r2SCAN predicts that Lu3ScBi4 (space group Pm-3m) has a volume of 29.2 Å³/atom.

r2SCAN gives magnesium zirconate (space group R-3) a net magnetic moment of 0.00 μB/atom.

r2SCAN predicts that calcium nickel nitride (space group P4_2/mmc) has a phonon-limited resistivity at 300 K along the best direction of 2.90 μΩ cm, a ratio of the highest to the lowest resistivity by direction of 41.81 and a rise of the phonon-limited resistivity with temperature at 300 K in r2SCAN of 0.45 % per K.

r2SCAN, from the optical spectrum predicts that ThMg2 (space group P63/mmc) has a plasma energy of the free electrons of 3.10 eV.

r2SCAN predicts that CaZn (space group Pm-3m) has a formation energy of -0.23 eV/atom.

r2SCAN, from the optical spectrum gives NpTc3C (space group Pm-3m) a plasma energy of the free electrons of 5.36 eV.

HSE06 gives InBAs2 (space group I-42d) a calculated least direct gap of 1.35 eV.

HSE06 gives Cs2BiInBr6 (space group I4/m) a calculated band gap of 1.12 eV.